Computed values

## Se4 Sn1 Ti1, substitutional Bi impurity at the Se site (next to 1 Sn and 2 Ti) in a sheet, doped with 12.5% bismuth
DFT (PBEsol) results
remark: doubtful
vacuum work function: 5.17 eV

## Al1 Co1 W1(0001) surface (#151), 6.4 Å thick film
DFT (PBEsol) results
vacuum work function: 4.52 eV

## Al2 N1 P1(10-10) surface (#166), 4.5 Å thick film
DFT (PBEsol) results
vacuum work function: 4.42 eV

## Co1 Cu1 Si2(100) surface (#31), 5.1 Å thick film
DFT (PBE) results
vacuum work function: 4.46 eV

## MoAlB MAB phase(001) surface, 4.6 Å thick film
DFT (r2SCAN) results
vacuum work function: 4.32 eV

## orthorhombic RuB2(100) surface, 7.1 Å thick film
r2SCAN+rVV10 results
vacuum work function: 4.93 eV

## B2 RuAl(110) surface, 8.5 Å thick film
DFT (PBEsol) results
vacuum work function: 4.78 eV

## C1 Ge2 Si2 Sn1(100) surface (#44), 5.4 Å thick film
optB88-vdW results
vacuum work function: 4.75 eV